DFT results

Formula	Functional	Remark	Segregation energy referenced to the solute's lowest-energy site in bulk Rh (negative values favor segregation) [eV]
Cl diffusion in the Σ9 symmetric tilt grain boundary of fcc Rh with (221) boundary plane and [1-10] tilt axis	PBEsol	the same calculation in r2SCAN missed its lab check	-1.20